| Crystal | Space group | System | Method | Remark | Result |
|---|---|---|---|---|---|
| AlB2-type calcium disilicide | P6/mmm, hexagonal | - | mBEEF | - | DOS within ~0.2 eV of EF 0.453 states/eV per atom; mean Fermi speed 7.323 10⁵ m/s |
| platinum tin sulfide (PtSnS) | Pca2_1, orthorhombic | - | PET-MAD-S 1.6 (machine-learned potential) | - | E_f -0.67 eV/atom |
| rhombohedral tetraaluminium tricarbide | - | -1.5% [1-100] uniaxial strain | TPSS | - | calculated smallest direct gap 1.924 eV |
| AgBSSe | Cc, monoclinic | - | PBEsol0 | - | volume per atom 20.8 Å^3/atom |
| HfO8SiZr2 | P-42m, tetragonal | lattice parameters set to HfZr2TiO8 values | DFT-HSE06 | - | calculated bandgap 5.36 eV |
| S3SiTl | P-31m, trigonal | - | HSE06+D3 | - | theoretical density 4.752 g/cm^3; average nearest-neighbor distance 2.246 Å; a-axis length 6.295 Å; lattice parameter c 6.693 Å; mean distance d_avg of the 6 nearest atoms from the Tl site 2.740 Å |
| K2Cd2OSe2 | C2/m | - | DFT-PBEsol | - | volume per atom 24.8 Å^3/atom |
| GeSi4Sn | P3m1, trigonal | +1.6% [0001] uniaxial strain | DFT-HSE06 | doubtful | calculated smallest direct gap 0.538 eV |